Bi(0001) on PtSi(111) (MnP structure) by r2SCAN+rVV10 -> Wad (capped at 2γ_metal) 0.71 J/m²
WC-terminated W2C(110) with a Pb(001) overlayer by r2SCAN+rVV10 -> Wad (capped at 2γ_metal) 1.03 J/m²
MoN-terminated MoN(11−20) with a Bi(0001) overlayer by r2SCAN+rVV10 -> Wad (capped at 2γ_metal) 0.47 J/m², contact angle θ 0 deg
Au(111) on B-ended TiB2(0001) (aluminium diboride structure) by r2SCAN+rVV10 -> Wad (capped at 2γ_metal) 2.83 J/m²
B-terminated HfB2(0001) with a Sb(0001) overlayer by r2SCAN+rVV10 -> Wad (capped at 2γ_metal) 0.42 J/m²
Bi(0001) on Sc-ended ScB2(0001) (aluminium diboride structure) by r2SCAN+rVV10 -> Wad (capped at 2γ_metal) 0.46 J/m²
Si-terminated RuSi(111) with a Bi(0001) overlayer by r2SCAN+rVV10 -> Wad (capped at 2γ_metal) 0.70 J/m²
Mo2N(001) with a Sb(0001) overlayer by r2SCAN+rVV10 -> Wad (capped at 2γ_metal) 0.45 J/m²
Sc-terminated ScB2(11−21) with a Zn(0001) overlayer by r2SCAN+rVV10 -> Wad (capped at 2γ_metal) 1.31 J/m², contact angle θ 0 deg
Al-terminated Ti2AlN(0001) with a Pt(111) overlayer by r2SCAN+rVV10 (remark: this method failed its lab check) -> Wad (capped at 2γ_metal) 3.34 J/m²
C54-type TiSi2(010) with a Zn(0001) overlayer by r2SCAN+rVV10 -> Wad (capped at 2γ_metal) 1.32 J/m²
VSi2(0001) with a Sb(0001) overlayer by r2SCAN+rVV10 -> Wad (capped at 2γ_metal) 0.72 J/m²